cubic perovskite RbCaH3 by QSGW => calculated Eg^dir 7.035 eV